Simulation summary

trigonal V3TiC2Ge2 (P3m1, no. 156) | HISS | density of states within about 0.4 eV of the Fermi energy 0.342 states/eV per atom
θ-tantalum nitride, arsenic substituting for nitrogen, on 1 of 18 sublattice sites | r2SCAN+SOC | density of states within about 0.4 eV of the Fermi energy 0.042 states/eV per atom
tetragonal GaIr2Ti (I4/mmm, no. 139), (100) slab, d_slab = 6.1 Å | optPBE-vdW (remark: doubtful: it includes the strain energy of another functional's geometry) | γ_surf 2.38 J/m^2
orthorhombic TlAgS (Pnma, no. 62), (010) slab, d_slab = 4.3 Å | DFT-PBEsol | calculated VBM–CBM gap 1.70 eV
trigonal InBa3Sb2O9 (P-3m1, no. 164), neutral vacancy on the antimony sublattice, vs. pure elements, 45 atoms/cell | DFT-PBEsol | defect formation energy 5.75 eV
monoclinic Bi2SSe2 (Cm, no. 8) | r2SCAN+D3(BJ) | V/N 28.0 Å³/atom
tetragonal CuPdAsO (P4/nmm, no. 129), (100) slab, d_slab = 7.8 Å | DFT-r2SCAN | work function Φ 5.13 eV
tetragonal In3Sr2Ba (P4/mmm, no. 123), (101) slab, d_slab = 7.7 Å | DFT (LDA) (remark: doubtful: it includes the strain energy of another functional's geometry) | γ_surf 0.73 J/m^2
trigonal In2PSb (P-3m1, no. 164), neutral vacancy on the phosphorus sublattice (site 1 of 2), periodic cell with 36 atoms | DFT-r2SCAN | avg. 1NN radial relaxation around the defect (+ outward, − inward) 0.187 angstrom | greatest distance moved by any host atom 0.222 angstrom
tetragonal InBN2 (I-42d, no. 122), (110) slab, d_slab = 4.8 Å | DFT-HSE06 | γ_surf 1.15 J/m^2
Mn2Fe4Pt3Ni3 (P4mm), Cu substituting for Ni (site 3 of 3), 8.33% Cu | DFT-PBEsol | density of states within about 0.4 eV of the Fermi energy 0.953 states/eV per atom | spin polarization around the Fermi energy -27.69 %
ScS (P63/mmc), W substituting for Sc, 1 in 16 | DFT-HSE06 | energy of substitution 5.19 eV